crystal  space group  system  functional  remark  result
Ti3GeO8  P2  neutral O self-interstitial, 24-atom cell  HSE06  -  maximum host-atom displacement 0.518 angstrom
EuI2  Pbca  -  HSEsol  -  net spin moment 2.33 μB/atom
intermetallic Sr4GaBi  C2/c  (001) facet, 12.3 Å film  r2SCAN  -  ionization potential (IP) 2.57 eV
LiCNS  Pnma  (010) surface, 5.4 Å film  r2SCAN  doubtful: the cells may differ in a second way, such as a distortion that only some of them made, so their differences needn't come from the stated change  conduction band minimum below the vacuum level 2.51 eV
Ni6BSi2  P31m  neutral B-on-Si antisite, 27-atom cell, from the pure elements  HSE06  doubtful: it includes the strain energy of another functional's geometry  E_f 1.75 eV
Zr2Nb2C3 (zirconium niobium carbide)  R-3m  neutral Nb-on-Zr antisite, 28-atom cell  r2SCAN  -  average nearest-neighbor outward relaxation at the defect site -0.037 angstrom; maximum host-atom displacement 0.042 angstrom
HfP2O6F2  P-3m1  atomically thin sheet, 2 layers  HISS+SOC  -  conduction band minimum below the vacuum level 2.13 eV
TiRu2IrCo4  C2/m  Rh substituting for Co (site 1 of 3), 1 in 16  PBEsol  -  lattice constant a 8.849 angstrom; b 5.163 angstrom; lattice parameter c 5.123 angstrom; doped-site bond distance d_avg, averaged over the 12 nearest neighbours 2.609 angstrom; ΔV_atom/V_atom 0.976 %